At the LAK on r2SCAN geometries level, an O atom (bonded to 2 In and 2 Zn; 3.40 Å from the defect) at an O vacancy (charge +2; the missing O was bonded to 2 In and 1 Ga; nearest metals In at 2.5 Å, Ga at 3.0 Å, In at 3.0 Å, Zn at 3.1 Å and In at 3.3 Å) in low-density a-InGaZnO4 model with ρ = 5.53 g·cm⁻³ (remark: such values missed their lab check; a learned potential made the glass) shows a NQCC C_Q for ¹⁷O of 2.13 MHz.

At the rev-vdW-DF2 level, an Sn cluster (n = 2) deposited on α-cristobalite SiO2(101) with 4.9 Q³ (single) silanols per nm² (putative global minimum, unreacted with the surface) (remark: the same calculation in r2SCAN+rVV10 missed its lab check; the program warned about an electronic state) shows a cluster binding energy per atom with respect to atoms in vacuum (> 0 if bound) of 1.57 eV.